Computed values

Formula & Symmetry & System & Theory & Remark & Result \\
\hline
YScCu & I4mm & - & r2SCAN & - & DOS near E$_F$ (about ±0.4 eV) 1.037 states/eV per atom \\
zinc diphosphide & Pna2$_1$, orthorhombic & (010)-oriented surface, slab thickness = 5.1 Å & r²SCAN+D3(BJ) & - & electron work function 4.99 eV \\
epsilon-dititanium nitride & P4$_2$/mnm, tetragonal & (101)-oriented surface, slab thickness = 5.1 Å & HSE06 & - & electron work function 2.88 eV \\
BaRhSbO$_6$ & P312, trigonal & Pt atom occupying a Rh lattice site (PtRh), 1/6 substitution & PBEsol & - & net spin magnetic moment per cell 11 μB; max. atomic spin moment m$_s$ 0.959 μB \\
WCo2Ga & P4/mmm & neutral Ga-on-W antisite, 32-atom cell & r2SCAN & - & average outward displacement of the defect's nearest neighbors -0.005 angstrom; largest displacement of a host atom 0.024 angstrom \\
Y5Si3 & P63/mcm & Bi substituting for Si, 1 in 12 & r²SCAN+SOC & - & DOS near E$_F$ (about ±0.4 eV) 0.573 states/eV per atom \\
Ta$_6$Cr$_5$Mn & Immm, orthorhombic & - & SevenNet-0 (machine-learned potential) & - & volume 14.7 Å^3/atom \\
HfZrIr$_6$Ge$_8$ & Cm, monoclinic & - & PBEsol & - & E$_{form}$ -0.40 eV/atom \\
strontium digermanide & Pnma, orthorhombic & neutral vacant Sr site (VSr) (11-fold site), supercell size: 24 atoms & r²SCAN+D3(BJ)-ATM & - & theoretical widest DOS gap near the Fermi level E$_F$ 0.230 eV; theoretical occupied-unoccupied gap 0.230 eV \\
Y$_2$HfIr$_3$ & P4/mmm, tetragonal & - & OFR2 & doubtful & DOS near E$_F$ (about ±0.4 eV) 0.446 states/eV per atom \\
Ga$_7$P$_6$As & R3, rhombohedral & Cd atom occupying a Ga lattice site (CdGa) (site 3 of 3), 1/14 substitution & HSE06 & doubtful: it includes the strain energy of another functional's geometry & ΔE$_{sub}$ 2.01 eV \\
L21 ScPd$_2$Ga & - & (110)-oriented surface, slab thickness = 11.1 Å & PBEsol & - & DOS near E$_F$ (about ±0.2 eV) 0.581 states/eV per atom \\
Cu3BiS4 & Pmn21 & - & HSE06 & - & theoretical band gap 0.00 eV \\
MnGaSn & I4/mmm & (001) surface, 18.3 Å film & PET-OMat-S (machine-learned potential) & - & surface energy γ 0.56 J m⁻² \\
Sc$_2$HfNiCu$_2$Al$_3$ & Amm2, orthorhombic & (010)-oriented surface, slab thickness = 6.0 Å & HSE06 & doubtful: it includes the strain energy of another functional's geometry & surface energy γ 1.84 J m⁻² \\
Ba6Hf3ZrO14 & Amm2 & - & PBEsol & doubtful & hole effective mass m$_h$* harmonically averaged over directions 1.417 m_0 \\